DFT results

Cu$_5$InTe$_4$ [P1] | r²SCAN+rVV10 | magnetic moment: 0.00 μB per atom
BaTe [Immm] | r²SCAN+rVV10 | magnetic moment: 0.00 μB per atom